DFT results

| Compound | Case | Method | Remark | Result |
|---|---|---|---|---|
| an N dangling bond (backed by two Si) near the interface of Si3N4 on the polar faces of GaN | 3.3 Å into the amorphous Si3N4 from interface 2, the N face, (000-1), of GaN against Si3N4, total charge 0, reaction: N• + H2 → N-H + H | r²SCAN | one path at one site in one model; the released atom ends up bonded, not free; more than one step, with one saddle converged; not checked against measurements | energy of the transition state relative to the neutral dangling bond alone and H2 in the gas 0.67 eV |
| N DB with two Al back bonds and one Ga back bond near the Si3N4/Al0.25Ga0.75N interfaces on the polar faces | 0.8 Å into the Al0.25Ga0.75N from interface 2, the N face, (000-1), of Al0.25Ga0.75N against Si3N4, total charge 0, reaction: N• + H2 → N-H + H | LC-ωPBE | one path at one site in one model; the released atom ends up bonded, not free; not checked against measurements | energy of the transition state relative to the neutral dangling bond alone and H2 in the gas 0.47 eV; reaction energy from separated reactants to separated products -0.41 eV |